Compound  Case  Functional  Remark  Net spin moment (charge state -1) [μB]  Length of the H atom's shortest bond, to Si (charge state -1) [Å]  Intrinsic atomic orbital (IAO) charge of the H atom (charge state -1) [e]
H interstitial near the polar-face interfaces of SiO2 on 4H-SiC, model 3  0.1 Å into the amorphous SiO2 from interface 2, the C face, (000-1), of 4H-SiC against SiO2, bonded to 1 C at charge +1, bonded to 1 Si at charge -1  HSE06  one site in one model; its depth differs with its charge  0.00  1.500  -0.22